Computed values

HSE06 run on TlYbO2 (space group R-3m) (remark: doubtful: two programs disagree under PBEsol; 4f levels left out) finished: calculated energy gap = 2.0 eV